First-principles data

r2SCAN run on RhFeNi2O6 [R3], Ru substituting for Rh, 1 in 4 (remark: doubtful) finished: net spin magnetic moment per cell = 27 μ_B, highest spin magnetic moment among all atomic sites = 3.859 μ_B
SOGGA run on NbAu2Ag, (110)-cut slab, roughly 8 Å in thickness, outermost Ag sites occupied by Li (remark: doubtful) finished: average DOS within approximately ±0.2 eV of the Fermi level = 0.895 states/eV per atom
r2SCAN+rVV10 run on Hf2Mn3Ga [P6_3/mmc], (10-10) surface, 12.7 Å thick finished: magnetic moment = 1.37 μ_B/atom
OFR2 run on brownmillerite-type Ca2Al2O5, Se_O (site 3 of 3), substituted fraction x = 1/20 (remark: doubtful: it includes the strain energy of another functional's geometry) finished: substitutional energy = 4.49 eV
r2SCAN run on Ba2Au [I4/mmm], Ca_Ba, substituted fraction x = 1/18 finished: average DOS within approximately ±0.4 eV of the Fermi level = 0.874 states/eV per atom
r2SCAN run on Al2NP [Cm] finished: volume = 14.7 A^3/atom
r2SCAN run on Zr2CoGa [P21/m], (110) surface, 9.1 Å film finished: surface energy σ = 2.12 J/m^2
sX-LDA run on WSi2C3 [P3m1], Sn_C (next to 1 Si and 3 W), 8.33% Sn-doped (remark: doubtful: the cells may differ in a second way, such as a distortion that only some of them made, so their differences needn't come from the stated change) finished: average DOS within approximately ±0.4 eV of the Fermi level = 0.177 states/eV per atom
HSE06+D3 run on Zr4O4TeS3 [I4mm] finished: computed bandgap = 1.76 eV
HSE06 run on Ge2O3, 2D form finished: electron affinity χ = 1.66 eV
BEEF-vdW run on CaZr3N4 [P6_3/mmc] finished: average DOS within approximately ±0.4 eV of the Fermi level = 0.263 states/eV per atom
r2SCAN run on Ba4MgCuGe4O14 [P-4] finished: volume = 16.4 A^3/atom